Simulation summary

Task: estimate the CCSD(T)//ωB97X-D3(BJ) result for the capture of a free electron by vapor-phase GeH2(NH3) with dissociation to GeH2⁻ + NH3 (remark: not checked against measurements).
Answer: reaction threshold energy from thermochemistry at 0 K -0.19 eV

Task: estimate the ωB97M-V//ωB97X-D3(BJ) result for the gas-phase dissociative electron attachment e⁻ + MoCp2(OH) → MoCp(OH) + Cp⁻ (remark: not checked against measurements).
Answer: reaction threshold energy from thermochemistry at 0 K 1.44 eV

Q: What does CCSD(T)//ωB97X-D3(BJ) give for the ionizing electron–GeH2(GeH3) collision producing GeH2 + GeH3⁺ + 2e in the gas phase (remark: not checked against measurements)?
A: The reaction threshold energy from thermochemistry at 0 K is 9.88 eV.

Task: estimate the B2GP-PLYP-D3(BJ)//ωB97X-D3(BJ) result for the gas-phase dissociative electron attachment e⁻ + MoCl3(NCMe)2 → MoCl2(NCMe)2⁻ + Cl (NCMe: acetonitrile) (remark: not checked against measurements; a ground state's spin is unsure).
Answer: reaction threshold energy from thermochemistry at 0 K 3.01 eV

Task: estimate the CCSD(T)//ωB97X-D3(BJ) result for the ionizing collision of an electron with a free CH2SH molecule producing HSCH + H⁺ + 2e (parent molecule: sulfanylmethyl radical) (remark: not checked against measurements).
Answer: reaction threshold energy from thermochemistry at 0 K 17.30 eV

Task: estimate the CCSD(T)//ωB97X-D3(BJ) result for the gas-phase dissociative ionization e⁻ + AlMe2(iBu) → AlMe2⁺ + iBu + 2 e⁻ (remark: not checked against measurements).
Answer: reaction threshold energy from thermochemistry at 0 K 9.56 eV

Q: What does ωB97M-V//ωB97X-D3(BJ) give for the gas-phase dissociative ionization e⁻ + Ta(SiMe3)Cl4 → TaCl4 + SiMe3⁺ + 2 e⁻ (remark: not checked against measurements)?
A: The reaction threshold energy from thermochemistry at 0 K is 8.14 eV.

Q: What does PBE0-D3(BJ)//ωB97X-D3(BJ) give for the I⁺ + S + 2e⁻ channel in the electron ionization of gas-phase SI (remark: not checked against measurements)?
A: The reaction threshold energy from thermochemistry at 0 K is 12.70 eV.

Task: estimate the B2GP-PLYP-D3(BJ)//ωB97X-D3(BJ) result for the gas-phase dissociative electron attachment e⁻ + BH(OH2) → B(OH2) + H⁻ (remark: not checked against measurements; a structure keeps a stray imaginary mode; the neutral has a lower form).
Answer: reaction threshold energy from thermochemistry at 0 K 3.02 eV

Q: What does r2SCAN-D4//ωB97X-D3(BJ) give for the gas-phase dissociative ionization e⁻ + Nb(O)H2 → Nb(O)H + H⁺ + 2 e⁻ (remark: not checked against measurements)?
A: The reaction threshold energy from thermochemistry at 0 K is 16.46 eV.

Task: estimate the PBE0-D3(BJ)//ωB97X-D3(BJ) result for the capture of a free electron by vapor-phase SiH2(CF3) with dissociation to SiH2⁻ + CF3 (remark: not checked against measurements).
Answer: reaction threshold energy from thermochemistry at 0 K 1.44 eV

Q: What does CCSD(T)//ωB97X-D3(BJ) give for the ionizing electron–molecule collision e + P(SiH3) → SiH3 + P⁺ + 2e in the gas phase (remark: not checked against measurements)?
A: The reaction threshold energy from thermochemistry at 0 K is 13.02 eV.